Simulation summary

We ran r2SCAN+rVV10//rev-vdW-DF2 on CH3F on the Al/Ni-terminated (110) surface of NiAl (remark: the same calculation in rev-vdW-DF2 missed its lab check on binding energies) and found that its harmonic Gibbs free energy of adsorption at 10 Pa and 200 °C is 0.72 eV, its harmonic Gibbs free energy of adsorption at 10 Pa and 300 °C is 0.91 eV and its harmonic Gibbs free energy of adsorption at 10 Pa and 400 °C is 1.11 eV.
When Hacac adsorbed on Ru/Si-terminated CsCl-type RuSi(110) (Hacac: acetylacetone (enol)) is calculated with rev-vdW-DF2 (remark: this method missed its lab check on binding energies), the harmonic Gibbs free energy of adsorption at 10 Pa and 200 °C is 0.64 eV, the harmonic Gibbs free energy of adsorption at 10 Pa and 300 °C is 0.95 eV and the harmonic Gibbs free energy of adsorption at 10 Pa and 400 °C is 1.26 eV.
When atomic Cl adsorbed on Mo(321) is calculated with r2SCAN+rVV10//rev-vdW-DF2 (remark: the same calculation in rev-vdW-DF2 missed its lab check on binding energies), the harmonic Gibbs free energy of adsorption at 10 Pa and 200 °C is -3.90 eV, the harmonic Gibbs free energy of adsorption at 10 Pa and 300 °C is -3.69 eV and the harmonic Gibbs free energy of adsorption at 10 Pa and 400 °C is -3.49 eV.
When Ti(CH3CH(CH3)O)4 adsorbed on Al-terminated γ-TiAl(110) is calculated with r2SCAN+rVV10//rev-vdW-DF2 (remark: the same calculation in rev-vdW-DF2 missed its lab check on binding energies; the slab's lower magnetic state isn't used), the harmonic Gibbs free energy of adsorption at 10 Pa and 200 °C is -1.69 eV, the harmonic Gibbs free energy of adsorption at 10 Pa and 300 °C is -1.30 eV and the harmonic Gibbs free energy of adsorption at 10 Pa and 400 °C is -0.92 eV.
When cod adsorbed on Ir(211) (cod: 1,5-cyclooctadiene) is calculated with RPBE//rev-vdW-DF2 (remark: the same calculation in rev-vdW-DF2 missed its lab check on binding energies), the harmonic Gibbs free energy of adsorption at 10 Pa and 200 °C is -0.06 eV, the harmonic Gibbs free energy of adsorption at 10 Pa and 300 °C is 0.24 eV and the harmonic Gibbs free energy of adsorption at 10 Pa and 400 °C is 0.53 eV.
When Al(N(CH3)2)Cl2 adsorbed on Al-terminated RuAl(100) is calculated with rev-vdW-DF2 (remark: this method missed its lab check on binding energies), the harmonic Gibbs free energy of adsorption at 10 Pa and 200 °C is -1.42 eV, the harmonic Gibbs free energy of adsorption at 10 Pa and 300 °C is -1.13 eV and the harmonic Gibbs free energy of adsorption at 10 Pa and 400 °C is -0.84 eV.
When the CH3I/Ni(111) adsorption system is calculated with rev-vdW-DF2 (remark: this method missed its lab check on binding energies), the harmonic Gibbs free energy of adsorption at 10 Pa and 200 °C is 0.13 eV, the harmonic Gibbs free energy of adsorption at 10 Pa and 300 °C is 0.35 eV and the harmonic Gibbs free energy of adsorption at 10 Pa and 400 °C is 0.56 eV.
We ran optB88-vdW//rev-vdW-DF2 on surface-bound MoOBr3 on silicon-terminated tetragonal MoSi2(112) (remark: the same calculation in rev-vdW-DF2 missed its lab check on binding energies; some starts fell apart, so it may be short-lived) and found that its harmonic Gibbs free energy of adsorption at 10 Pa and 200 °C is -2.09 eV, its harmonic Gibbs free energy of adsorption at 10 Pa and 300 °C is -1.78 eV and its harmonic Gibbs free energy of adsorption at 10 Pa and 400 °C is -1.47 eV.
When H2O on the Al/Sc-terminated (111) surface of Al3Sc is calculated with optB88-vdW//rev-vdW-DF2 (remark: the same calculation in rev-vdW-DF2 missed its lab check on binding energies), the harmonic Gibbs free energy of adsorption at 10 Pa and 200 °C is 0.27 eV, the harmonic Gibbs free energy of adsorption at 10 Pa and 300 °C is 0.47 eV and the harmonic Gibbs free energy of adsorption at 10 Pa and 400 °C is 0.67 eV.
When Hdmap adsorbed on Ni/Si-terminated NiSi(111) (Hdmap: 1-dimethylamino-2-propanol) is calculated with r2SCAN+rVV10//rev-vdW-DF2 (remark: the same calculation in rev-vdW-DF2 missed its lab check on binding energies), the harmonic Gibbs free energy of adsorption at 10 Pa and 200 °C is -0.10 eV, the harmonic Gibbs free energy of adsorption at 10 Pa and 300 °C is 0.18 eV and the harmonic Gibbs free energy of adsorption at 10 Pa and 400 °C is 0.45 eV.
When ring fragment cyclo[CH2CH2CH2CHCH] adsorbed on the Al-terminated Al3Ta(110) facet is calculated with rev-vdW-DF2 (remark: this method missed its lab check on binding energies), the harmonic Gibbs free energy of adsorption at 10 Pa and 200 °C is 0.70 eV, the harmonic Gibbs free energy of adsorption at 10 Pa and 300 °C is 0.97 eV and the harmonic Gibbs free energy of adsorption at 10 Pa and 400 °C is 1.24 eV.
We ran rev-vdW-DF2 on the H2O/Pt(111) adsorption system (remark: this method missed its lab check on binding energies) and found that its harmonic Gibbs free energy of adsorption at 10 Pa and 200 °C is 0.63 eV, its harmonic Gibbs free energy of adsorption at 10 Pa and 300 °C is 0.83 eV and its harmonic Gibbs free energy of adsorption at 10 Pa and 400 °C is 1.02 eV.
We ran optB88-vdW//rev-vdW-DF2 on H2O adsorbed on Co(0001) (remark: the same calculation in rev-vdW-DF2 missed its lab check on binding energies) and found that its harmonic Gibbs free energy of adsorption at 10 Pa and 200 °C is 0.60 eV, its harmonic Gibbs free energy of adsorption at 10 Pa and 300 °C is 0.80 eV and its harmonic Gibbs free energy of adsorption at 10 Pa and 400 °C is 1.01 eV.
We ran optB88-vdW//rev-vdW-DF2 on SiH2I2 on the Si-terminated IrSi(011) surface (axes b < a < c) (remark: the same calculation in rev-vdW-DF2 missed its lab check on binding energies; some starts fell apart, so it may be short-lived) and found that its harmonic Gibbs free energy of adsorption at 10 Pa and 200 °C is 0.47 eV, its harmonic Gibbs free energy of adsorption at 10 Pa and 300 °C is 0.72 eV and its harmonic Gibbs free energy of adsorption at 10 Pa and 400 °C is 0.97 eV.
When the Al(CH3)3/Rh(111) adsorption system is calculated with optB88-vdW//rev-vdW-DF2 (remark: the same calculation in rev-vdW-DF2 missed its lab check on binding energies), the harmonic Gibbs free energy of adsorption at 10 Pa and 200 °C is -0.79 eV, the harmonic Gibbs free energy of adsorption at 10 Pa and 300 °C is -0.52 eV and the harmonic Gibbs free energy of adsorption at 10 Pa and 400 °C is -0.25 eV.
When TiI3(ads) on TiSi(210) (Si-term., b < c < a) is calculated with r2SCAN+rVV10//rev-vdW-DF2 (remark: the same calculation in rev-vdW-DF2 missed its lab check on binding energies), the harmonic Gibbs free energy of adsorption at 10 Pa and 200 °C is -2.21 eV, the harmonic Gibbs free energy of adsorption at 10 Pa and 300 °C is -1.92 eV and the harmonic Gibbs free energy of adsorption at 10 Pa and 400 °C is -1.63 eV.
We ran r2SCAN+rVV10//rev-vdW-DF2 on surface-bound CH3CH2CH2CH3 on silicon-terminated tetragonal WSi2(112) (remark: the same calculation in rev-vdW-DF2 missed its lab check on binding energies) and found that its harmonic Gibbs free energy of adsorption at 10 Pa and 200 °C is 0.71 eV, its harmonic Gibbs free energy of adsorption at 10 Pa and 300 °C is 0.93 eV and its harmonic Gibbs free energy of adsorption at 10 Pa and 400 °C is 1.14 eV.
We ran RPBE//rev-vdW-DF2 on SiH3OH adsorbed on Si-terminated Mo3Si(110) (remark: the same calculation in rev-vdW-DF2 missed its lab check on binding energies) and found that its harmonic Gibbs free energy of adsorption at 10 Pa and 200 °C is 0.35 eV, its harmonic Gibbs free energy of adsorption at 10 Pa and 300 °C is 0.62 eV and its harmonic Gibbs free energy of adsorption at 10 Pa and 400 °C is 0.89 eV.
We ran RPBE//rev-vdW-DF2 on CH3NH2 adsorbed on Al/Rh-terminated RhAl(110) (remark: the same calculation in rev-vdW-DF2 missed its lab check on binding energies) and found that its harmonic Gibbs free energy of adsorption at 10 Pa and 200 °C is 0.76 eV, its harmonic Gibbs free energy of adsorption at 10 Pa and 300 °C is 1.00 eV and its harmonic Gibbs free energy of adsorption at 10 Pa and 400 °C is 1.24 eV.
We ran rev-vdW-DF2 on the CH3/W(110) adsorption system (remark: this method missed its lab check on binding energies) and found that its harmonic Gibbs free energy of adsorption at 10 Pa and 200 °C is -1.48 eV, its harmonic Gibbs free energy of adsorption at 10 Pa and 300 °C is -1.23 eV and its harmonic Gibbs free energy of adsorption at 10 Pa and 400 °C is -0.98 eV.
We ran rev-vdW-DF2 on HCHO adsorbed on Si-terminated NbSi2(10-12) (remark: this method missed its lab check on binding energies; the surface itself rearranges) and found that its harmonic Gibbs free energy of adsorption at 10 Pa and 200 °C is -0.57 eV, its harmonic Gibbs free energy of adsorption at 10 Pa and 300 °C is -0.30 eV and its harmonic Gibbs free energy of adsorption at 10 Pa and 400 °C is -0.04 eV.
We ran rev-vdW-DF2 on the CH3C(CH2)OH/Cu(111) adsorption system (remark: this method missed its lab check on binding energies) and found that its harmonic Gibbs free energy of adsorption at 10 Pa and 200 °C is 0.59 eV, its harmonic Gibbs free energy of adsorption at 10 Pa and 300 °C is 0.83 eV and its harmonic Gibbs free energy of adsorption at 10 Pa and 400 °C is 1.07 eV.
When SiH2Cl2 adsorbed at the Ni-terminated (100) face of δ-Ni2Si, with axes b < a < c is calculated with RPBE//rev-vdW-DF2 (remark: the same calculation in rev-vdW-DF2 missed its lab check on binding energies), the harmonic Gibbs free energy of adsorption at 10 Pa and 200 °C is 0.21 eV, the harmonic Gibbs free energy of adsorption at 10 Pa and 300 °C is 0.46 eV and the harmonic Gibbs free energy of adsorption at 10 Pa and 400 °C is 0.71 eV.
We ran optB88-vdW//rev-vdW-DF2 on the Mo2N(001) slab (β phase, Mo/N termination) with MoOCl adsorbed (remark: the same calculation in rev-vdW-DF2 missed its lab check on binding energies) and found that its harmonic Gibbs free energy of adsorption at 10 Pa and 200 °C is -4.36 eV, its harmonic Gibbs free energy of adsorption at 10 Pa and 300 °C is -4.06 eV and its harmonic Gibbs free energy of adsorption at 10 Pa and 400 °C is -3.76 eV.
When Al(CH3CH(CH2)CH3)2Cp adsorbed on Al-terminated θ-CuAl2(001) is calculated with rev-vdW-DF2 (remark: this method missed its lab check on binding energies), the harmonic Gibbs free energy of adsorption at 10 Pa and 200 °C is 0.21 eV, the harmonic Gibbs free energy of adsorption at 10 Pa and 300 °C is 0.53 eV and the harmonic Gibbs free energy of adsorption at 10 Pa and 400 °C is 0.84 eV.
We ran optB88-vdW//rev-vdW-DF2 on SiF2I2 on the Si-terminated PtSi(011) surface (axes b < a < c) (remark: the same calculation in rev-vdW-DF2 missed its lab check on binding energies) and found that its harmonic Gibbs free energy of adsorption at 10 Pa and 200 °C is 0.71 eV, its harmonic Gibbs free energy of adsorption at 10 Pa and 300 °C is 0.97 eV and its harmonic Gibbs free energy of adsorption at 10 Pa and 400 °C is 1.23 eV.
We ran optB88-vdW//rev-vdW-DF2 on CH3CH2CH2CH3 adsorbed on Si-terminated C49-TiSi2(021) (axes a < c < b) (remark: the same calculation in rev-vdW-DF2 missed its lab check on binding energies) and found that its harmonic Gibbs free energy of adsorption at 10 Pa and 200 °C is 0.67 eV, its harmonic Gibbs free energy of adsorption at 10 Pa and 300 °C is 0.89 eV and its harmonic Gibbs free energy of adsorption at 10 Pa and 400 °C is 1.11 eV.
We ran r2SCAN+rVV10//rev-vdW-DF2 on CH3NH2 adsorbed on Ru(10-15) (remark: the same calculation in rev-vdW-DF2 missed its lab check on binding energies) and found that its harmonic Gibbs free energy of adsorption at 10 Pa and 200 °C is -0.51 eV, its harmonic Gibbs free energy of adsorption at 10 Pa and 300 °C is -0.27 eV and its harmonic Gibbs free energy of adsorption at 10 Pa and 400 °C is -0.03 eV.
We ran optB88-vdW//rev-vdW-DF2 on CH3C(CH2)CH3/ε-TaN(10-11) (N-terminated surface) (remark: the same calculation in rev-vdW-DF2 missed its lab check on binding energies) and found that its harmonic Gibbs free energy of adsorption at 10 Pa and 200 °C is -0.54 eV, its harmonic Gibbs free energy of adsorption at 10 Pa and 300 °C is -0.26 eV and its harmonic Gibbs free energy of adsorption at 10 Pa and 400 °C is 0.02 eV.
When Al(C2H5)2F on the Al-terminated (110) surface of Al3Ti is calculated with optB88-vdW//rev-vdW-DF2 (remark: the same calculation in rev-vdW-DF2 missed its lab check on binding energies; some starts fell apart, so it may be short-lived), the harmonic Gibbs free energy of adsorption at 10 Pa and 200 °C is -0.05 eV, the harmonic Gibbs free energy of adsorption at 10 Pa and 300 °C is 0.23 eV and the harmonic Gibbs free energy of adsorption at 10 Pa and 400 °C is 0.51 eV.
When AlHI2 adsorbed on Al/Co-terminated CoAl(110) is calculated with rev-vdW-DF2 (remark: this method missed its lab check on binding energies; an adsorbate has partly split; some starts fell apart, so it may be short-lived), the harmonic Gibbs free energy of adsorption at 10 Pa and 200 °C is -2.11 eV, the harmonic Gibbs free energy of adsorption at 10 Pa and 300 °C is -1.84 eV and the harmonic Gibbs free energy of adsorption at 10 Pa and 400 °C is -1.57 eV.
When Ni(Me-amd)2 adsorbed on Si-terminated NiSi2(111) (Me-amd: N,N'-dimethylacetamidinate) is calculated with r2SCAN+rVV10//rev-vdW-DF2 (remark: the same calculation in rev-vdW-DF2 missed its lab check on binding energies), the harmonic Gibbs free energy of adsorption at 10 Pa and 200 °C is -2.54 eV, the harmonic Gibbs free energy of adsorption at 10 Pa and 300 °C is -2.19 eV and the harmonic Gibbs free energy of adsorption at 10 Pa and 400 °C is -1.85 eV.